Simulation summary

r2SCAN+rVV10 run on Si(111):H (1 H per top Si), etch step (*Si)SiH3 + HF(g) + H2O(g) → *SiH + H2O(g) + SiH3F(g) (HF breaking the last Si-Si back bond, with H2O as the proton's relay), lateral cell size: 1.15 nm² finished: ZPE correction to E_a (adsorbed state → TS) = 0.05 eV, ZPE correction to the transition-state energy relative to the separated reactants = 0.19 eV, zero-point contribution to the pre-reaction co-adsorption energy of the two molecules = 0.14 eV, ZPE(separated products) − ZPE(separated reactants) = 0.03 eV
r2SCAN+rVV10 run on α-cristobalite SiO2(101) with single silanols (one OH per surface Si) at 4.9 per nm², reaction O-H* + HfCp2Me2 → O-Hf(C5H5)2Me* + CH4 (first ligand exchange), 1.63 nm² simulation cell finished: zero-point vibrational energy (ZPVE) correction to the barrier height, measured from the adsorbed state = -0.03 eV, zero-point energy correction to the transition-state energy relative to the separated reactants = -0.03 eV, ΔZPE_ads before reaction = 0.00 eV, change in zero-point energy from the separated reactants to the separated products = -0.02 eV